Computed values

When the Mo vacancy at the (110) stacking fault in MoSi2 [I4/mmm, no. 139] (rigid-body shift (1/4)[1-11]) is calculated with RPBE on r²SCAN geometries (remark: not checked against measurements), the segregation energy at the site closest to the fault plane (negative = bound) is 0.257 eV and the ΔE_seg (most favorable site near the fault, negative = segregation favored) is -0.293 eV.
We ran r2SCAN on Ca on Cd's site at the I2 stacking fault on (0001) in CdS [P63mc] (charge 0) (remark: not checked against measurements) and found that its segregation energy at the site closest to the fault plane (negative = bound) is 0.030 eV, its ΔE_seg (most favorable site near the fault, negative = segregation favored) is 0.011 eV and its change in fault energy per 1% of sites, estimated for a dilute random solid solution is 0.8 mJ/m².
When Mn on Sc's site at the antiphase boundary on (111) in Al3Sc [Pm-3m] (with a shift of 1/2[1-10]) is calculated with r2SCAN (remark: not checked against measurements; the reference site may not be converged), the segregation energy at the site closest to the fault plane (negative = bound) is -0.527 eV and the change in fault energy per 1% of sites, estimated for a dilute random solid solution is -6.0 mJ/m².
When Be substituting for W at the (112) coherent twin boundary in W [Im-3m, no. 229] is calculated with RPBE on r²SCAN geometries (remark: not checked against measurements), the segregation energy at the site closest to the fault plane (negative = bound) is 0.238 eV and the ΔE_seg (most favorable site near the fault, negative = segregation favored) is -0.281 eV.